Simulation summary

According to PBEsol ΔSCF on r2SCAN+rVV10 geometries, a C atom (in C3H8N; bonded to 3 H and N; one of 2 alike) of reacted Hf(NEtMe)4 (split into C6H16HfN2 (on O and Si) and 2 × C3H8N (on Si)) on SiO2 (amorphous, dried, strained and exposed Si, free OH: 1.4/nm²) (adsorbed at an areal density of 0.69/nm²) (remark: its lab check passed, but had no case like this; one small patch, and a learned potential made the glass; the surface is metastable, as it has a lower form; other products may be lower) has an EB(C 1s) (adsorbate-free surface E_vac = 0, calibrated to one experimental line) of 290.85 eV.
According to PBEsol ΔSCF on r2SCAN+rVV10 geometries, a C atom (in C2H5Ga; bonded to 3 H and C) of reacted GaEt3 (split into C2H5Ga (on Ru) and 2 × C2H5 (on Ru)) on bare Ru(0001) (coverage 0.99 per nm²) (remark: its lab check passed, but had no case like this; other products may be lower; the hole is probably overscreened in this small cell; a charge-transfer final state, so the main line may lie higher) has a C 1s BE (vs. EF, one-point calibration to experiment) of 284.69 eV.
At the PBEsol ΔSCF on r2SCAN+rVV10 geometries level, a C atom (bonded to H and 2 N) of intact adsorbed 1,2,4-triazole on clean (110) surface of molybdenum (adsorbed at an areal density of 0.89/nm²) (remark: its lab check passed, but had no case like this) shows a C 1s BE (vs. EF, one-point calibration to experiment) of 285.84 eV.
According to r2SCAN ΔSCF on r2SCAN+rVV10 geometries, a C atom (in C14H17Ru; bonded to 2 H and 2 C; one of 2 alike) of the adsorbed product of the step Ru(EtCp)2 → C14H17Ru* + H* (Ru(EtCp)2 dissociates at a C-H bond of an ethyl's CH3) on clean (111) surface of iridium (adsorbed at an areal density of 0.98/nm²) (remark: its lab check passed, but had no case like this; the product may have lower forms) has a C 1s BE (vs. EF, one-point calibration to experiment) of 284.43 eV.